Calculations on a Li2NiOF2(001) slab [P4/nmm] with HSE06, as a correction to r2SCAN+rVV10 yield an ionisation energy by HSE06 of 5.09 eV and an electron affinity by HSE06 at the most stable face of 0.37 eV. With r2SCAN, we obtain for Cu2HgSiSeS3 [Cm] a density of 5.51 g/cm³, an energy above competing phases of 30 meV/atom and a cohesive energy of 3.49 eV/atom.